Calculated properties

Calculations on BaIn2SiS6 [P1] with Slack's formula on r2SCAN+rVV10's elastic constants yield a lattice thermal conductivity at 300 K by Slack's formula of 1.2 W/(m K).
Calculations on cubic Ca2Sn [No. 225] with Slack's formula on r2SCAN's elastic constants yield a lattice thermal conductivity at 300 K by Slack's formula of 12.9 W/(m K).
Calculations on RbFeO(SO4) [P21] with Slack's formula on r2SCAN's elastic constants yield a lattice thermal conductivity at 300 K by Slack's formula of 1.1 W/(m K).
Calculations on Be2P2O7 [C2] with Slack's formula on r2SCAN+rVV10's elastic constants yield a lattice thermal conductivity at 300 K by Slack's formula of 16.7 W/(m K).
With Slack's formula on r2SCAN+rVV10's elastic constants, we obtain for Ag2HgSnSe4 [Pc] a lattice thermal conductivity at 300 K by Slack's formula of 0.2 W/(m K).